DFT results

Al(111) surface carrying 10.9 adsorbed nitrogen atoms per nm², with no termination before adsorption, reaction NH3(g) → N(surface) + 3/2 H2(g), 0.83 nm² cell by rev-vdW-DF2//r2SCAN+rVV10 (remark: r2SCAN+rVV10 missed its lab check; a rebuilt layer, which a real surface needn't reach) → coverage-averaged reaction energy, 0 → this coverage -1.04 eV
Cu(111) surface carrying 13.7 adsorbed oxygen atoms per nm², with no termination before adsorption, reaction 1/2 O2(g) → O(surface), 0.66 nm² cell by r2SCAN+rVV10 (remark: this method missed its lab check; a rebuilt layer, which a real surface needn't reach) → coverage-averaged reaction energy, 0 → this coverage -1.61 eV, average reaction energy from 9.1 per nm² to this coverage -1.43 eV
monolayer Cl-terminated Si(111) (one Cl per top Si atom) after uptake of a further 5.2 Cl atoms per nm², reaction 1/2 Cl2(g) → Cl(surface), 1.15 nm² cell by (RPA+rSE)@PBEsol//r2SCAN+rVV10 (remark: r2SCAN+rVV10 missed its lab check on metals; a rebuilt layer, which a real surface needn't reach) → coverage-averaged reaction energy, 0 → this coverage -1.10 eV